First-principles data

r2SCAN meta-GGA gives Mg_Ru at the (111) CTB in Ru (Fm-3m) a Bader charge of Mg (on the site nearest the fault plane) of 1.59 e, a distance from Mg to its nearest atom (on the site nearest the fault plane) of 2.695 Å, a Bader charge of Mg (far from the fault) of 1.59 e, a distance from Mg to its nearest atom (far from the fault) of 2.743 Å and a relaxation volume (far from the fault) of 3.4 Å³.
r2SCAN on r2SCAN+rVV10 geometries gives a Mg atom (bonded to 7 C, and to N of the surface) of intact adsorbed MgCp2 on Si3N4(0001) (β phase, NH2: 6.0 nm⁻², NH: 6.0 nm⁻²) (adsorbed at a surface density of 0.67 × 10¹⁴ per cm²) (remark: partly dissociated, with a bond stretched by over 18%) a Bader charge of Mg (ground state) of 1.65 e, a Bader charge of Mg (with the core hole, counting its charge) of 2.00 e and an adsorbate's gain of Bader electrons with the core hole (which overstates the charge transfer) of 0.16.
r2SCAN (VASP) gives Mg_Au at the (111) intrinsic stacking fault in Au (Fm-3m) a Bader charge of Mg (on the site nearest the fault plane) of 1.6 e, a shortest Mg-Au distance (on the site nearest the fault plane) of 2.890 Å, a displacement of Mg off its site (on the site nearest the fault plane) of 0.01 Å, a Bader charge of Mg (far from the fault) of 1.6 e, a shortest Mg-Au distance (far from the fault) of 2.891 Å and a displacement of Mg off its site (far from the fault) of 0.00 Å.
r2SCAN on r2SCAN+rVV10 geometries predicts that a surface Mg atom (bonded to 5 O, and to N of the adsorbate; level with the adsorbate-free surface's top heavy atom) beside intact adsorbed trisilylamine on bare MgO(100) (coverage 0.71 per nm²) (remark: at best metastable, as a reacted form is lower) has a Bader charge of Mg (ground state) of 1.67 e and a Bader charge of Mg (with the core hole, counting its charge) of 2.27 e.
r2SCAN meta-GGA predicts that a complex of a F substitutional on N and a Mg substitutional on Ga in wurtzite GaN (P63mc) (charge +1, atom: Mg with 3 N at 1.99 to 2.01 Å and 1 F at 2.05 Å, part of the defect) has a Bader charge of Mg (ground state) of 1.63 e.
r2SCAN meta-GGA gives Mg migration by the interstitial mechanism in WC (P-6m2) a Bader charge of Mg (in the lowest state) of 1.53 e, a magnetic moment of Mg (in the lowest state) of 0.0 μB, a relaxation volume (in the lowest state) of 14.3 Å³, a shortest Mg-C distance (in the lowest state) of 1.87 Å and a shortest Mg-W distance (in the lowest state) of 2.33 Å.
r2SCAN meta-GGA gives Mg_Al at the (111) SISF in Al3Sc (Pm-3m) (R = 1/3[-1-12]) a Bader charge of Mg (on the site nearest the fault plane) of 1.47 e, a distance from Mg to its nearest atom (on the site nearest the fault plane) of 2.821 Å, a Bader charge of Mg (far from the fault) of 1.47 e, a distance from Mg to its nearest atom (far from the fault) of 2.903 Å and a relaxation volume (far from the fault) of 5.8 Å³.
r2SCAN meta-GGA predicts that F on O's site next to Mg on Al's site in α-Al2O3 (R-3c) (charge 0, atom: Mg with 5 O at 1.93 to 2.07 Å and 1 F at 1.98 Å, part of the defect) has a Bader charge of Mg (ground state) of 1.66 e.